a-HfO$_{2}$ (6.7 OH/nm²), reaction Hacac → acac* + H* (by O-H scission; Hacac = acetylacetone (enol)), cell footprint 1.19 nm² by r2SCAN+rVV10 (remark: one patch of a glass that a learned potential made) -> final-state (FS) bond length of the new H–O bond 1.01 angstrom, final-state (FS) bond length of the new O–Hf bond 2.20 angstrom
a-Ta$_{2}$O$_{5}$ (4.7 OH/nm²), reaction C5H13O2Si* + H2 → C5H14O2Si + H* at a full inhibitor layer of trimethoxy(propyl)silane (bound by Si(nPr)(OMe)3 + H* → SiC5H13O2* + CH4O; 1.6 per nm²), cell footprint 1.27 nm² by r2SCAN+rVV10 (remark: one patch of a glass that a learned potential made; the slab has a lower form) -> final-state (FS) bond length of the new H–O bond 0.96 angstrom
a-WO$_{3}$ with 4.1 OH/nm² (W native oxide model), reaction O-H* + butanal → O-(butanal·H)*, cell footprint 1.46 nm² by r2SCAN+rVV10 (remark: one patch of a glass that a learned potential made) -> final-state (FS) bond length of the new H–O bond 0.99 angstrom, final-state (FS) bond length of the new C–O bond 1.47 angstrom
wurtzite-structure (B4) CoO(0001) with 5.7 bridging OH per nm², standing in for the native oxide of cobalt, reaction Ru(dmbd)(CO)3 → C9H9O3Ru* + H* (by C-H scission; Ru(dmbd)(CO)3 = tricarbonyl(2,3-dimethylbutadiene)ruthenium), cell footprint 1.40 nm² by r2SCAN+rVV10 -> final-state (FS) bond length of the new H–O bond 0.96 angstrom, final-state (FS) bond length of the new C–Co bond 2.06 angstrom
OH- and NH-terminated β-Si$_{3}$N$_{4}$(0001) (6.0 OH/nm², 6.0 NH/nm²), reaction C4H12NSi* + H2 → C4H13NSi + H* at a full inhibitor layer of bis(dimethylamino)dimethylsilane (bound by SiMe2(NMe2)2 + H* → SiC4H12N* + C2H7N; 2.0 per nm²), cell footprint 1.50 nm² by r2SCAN+rVV10 (remark: the slab has a lower form) -> final-state (FS) bond length of the new H–O bond 0.97 angstrom
AlN(0001), with NH2 on three in four of the top Al atoms and NH3 on the rest, reaction N-H* + RuO4 → N-RuO3(OH)*, 1.00 nm² cell by r2SCAN+rVV10 (remark: the polar slab has an unscreened field) -> final-state (FS) bond length of the new H–O bond 1.02 angstrom, final-state (FS) bond length of the new Ru–N bond 2.05 angstrom
a-Al$_{2}$O$_{3}$ (7.2 OH/nm²), reaction C4H10O3P* + H2O → BuPO3H2 + OH* at a full inhibitor layer of butylphosphonic acid (bound by BuPO3H2 + OH* → PC4H10O3* + H2O; 5.4 per nm²), cell footprint 1.11 nm² by r2SCAN+rVV10 (remark: one patch of a glass that a learned potential made; other bonds change too; the reference surface relaxed to a lower form; the slab has a lower form) -> final-state (FS) bond length of the new H–O bond 1.01 angstrom, final-state (FS) bond length of the new O–Al bond 1.78 angstrom
amorphous SiO2 with 4.1 OH per nm², carrying the product of O-H* + Ru(C6H6)(chd) → O-Ru(C6H6)(chd·H)*, reaction Ru(C6H6)(chd·H)* + H2 → RuH(C6H6)(chd·H)* + H* (with that H on an atom that held the fragment, and then RuC12H16 leaves to the gas), 1.45 nm² cell by r2SCAN+rVV10 (remark: one patch of a glass that a learned potential made; the precursor's own reaction is doubtful; the reference surface relaxed to a lower form; the slab has a lower form) -> final-state (FS) bond length of the new H–O bond 1.02 angstrom, final-state (FS) bond length of the new Ru–H bond 1.61 angstrom